{"formula": "Ru(cymene)(chd) adsorbed on Ru(0001)", "case": "chd: 1,3-cyclohexadiene, cymene: p-cymene", "xc": "rev-vdW-DF2", "zero-point energy change on adsorption [eV]": -0.14, "net Bader charge on the adsorbate [e]": -0.09, "work function change on adsorption (one adsorbate per 1.59 nm²) [eV]": -1.34, "highest harmonic wavenumber of the adsorbate [cm-1]": 3084}
{"formula": "SiF₃I on the mixed nickel/silicon-terminated NiSi (111) surface", "xc": "rev-vdW-DF2", "zero-point energy change on adsorption [eV]": 0.02, "net Bader charge on the adsorbate [e]": 0.00, "work function change on adsorption (one adsorbate per 1.16 nm²) [eV]": -0.07, "highest harmonic wavenumber of the adsorbate [cm-1]": 949}
{"formula": "Al(CH₃)₂F adsorbed on the Rh(211) surface", "xc": "rev-vdW-DF2", "remark": "some starts fell apart, so it may be short-lived", "zero-point energy change on adsorption [eV]": 0.01, "net Bader charge on the adsorbate [e]": 0.73, "work function change on adsorption (one adsorbate per 1.07 nm²) [eV]": -0.06, "highest harmonic wavenumber of the adsorbate [cm-1]": 3005}
{"formula": "SiI4 adsorbed on Si-terminated tetragonal MoSi2(112)", "xc": "rev-vdW-DF2", "remark": "an adsorbate has partly split; some starts fell apart, so it may be short-lived", "zero-point energy change on adsorption [eV]": -0.02, "net Bader charge on the adsorbate [e]": -0.73, "work function change on adsorption (one adsorbate per 1.24 nm²) [eV]": 0.33, "highest harmonic wavenumber of the adsorbate [cm-1]": 284}
{"formula": "Mo(CO)₆ adsorbed on the Mo(110) surface", "xc": "rev-vdW-DF2", "zero-point energy change on adsorption [eV]": -0.11, "net Bader charge on the adsorbate [e]": -3.26, "work function change on adsorption (one adsorbate per 1.75 nm²) [eV]": 0.27, "highest harmonic wavenumber of the adsorbate [cm-1]": 2017}
{"formula": "AlHI2 adsorbed on Al-terminated Al3Ti(110)", "xc": "rev-vdW-DF2", "zero-point energy change on adsorption [eV]": 0.02, "net Bader charge on the adsorbate [e]": -1.20, "work function change on adsorption (one adsorbate per 1.4 nm²) [eV]": 0.26, "highest harmonic wavenumber of the adsorbate [cm-1]": 1265}
{"formula": "CH₂NH adsorbed on the Ir(111) surface", "xc": "rev-vdW-DF2", "zero-point energy change on adsorption [eV]": 0.09, "net Bader charge on the adsorbate [e]": -0.29, "work function change on adsorption (one adsorbate per 1.03 nm²) [eV]": -0.67, "highest harmonic wavenumber of the adsorbate [cm-1]": 3339}
{"formula": "surface-bound CH₃CCH on silicon-terminated C54-TiSi₂(111)", "xc": "rev-vdW-DF2", "zero-point energy change on adsorption [eV]": 0.08, "net Bader charge on the adsorbate [e]": -1.56, "work function change on adsorption (one adsorbate per 1.36 nm²) [eV]": -0.24, "highest harmonic wavenumber of the adsorbate [cm-1]": 3001}
{"formula": "Co(CO)₄ on the mixed aluminum/cobalt-terminated CoAl (110) surface", "xc": "rev-vdW-DF2", "remark": "some starts fell apart, so it may be short-lived", "zero-point energy change on adsorption [eV]": 0.02, "net Bader charge on the adsorbate [e]": -1.05, "work function change on adsorption (one adsorbate per 0.91 nm²) [eV]": 0.75, "highest harmonic wavenumber of the adsorbate [cm-1]": 2021}
{"formula": "tmeda adsorbed on Co(0001)", "case": "tmeda: tetramethylethylenediamine", "xc": "rev-vdW-DF2", "zero-point energy change on adsorption [eV]": 0.04, "net Bader charge on the adsorbate [e]": 0.01, "work function change on adsorption (one adsorbate per 0.85 nm²) [eV]": -1.96, "highest harmonic wavenumber of the adsorbate [cm-1]": 3020}